DFT results

InAlSc2N4 (space group Pmm2); DFT (LDA); average distance between Al and its 6 nearest neighbours 2.153 angstrom